DFT results

| compound | case | functional | remark | core-level O 1s binding-energy shift (relative to its element's mean in the defect-free film) [eV] |
|---|---|---|---|---|
| InGaZnO₄ (amorphous, quench rate = 3 K/ps) | O atom (neighbours Ga at 1.83 Å (which has 4 O), Zn at 1.89 Å (3 O), Zn at 1.97 Å (4 O); 2.54 Å from the defect) at an O vacancy holding one H (charge -1; as H on metal; the missing O was bonded to 1 Ga and 2 Zn; nearest metals Ga at 1.8 Å, Zn at 2.0 Å, Zn at 2.7 Å, Ga at 3.0 Å and Ga at 3.3 Å) | r2SCAN ΔSCF | not checked against measurements; a learned potential made the glass; metals trap two of the electrons, and in HSE06 such forms are almost never as stable as charge +1; includes a lasting rearrangement of the glass; without the cell's charged background, about 0.2 eV higher per unit of positive charge | -0.41 |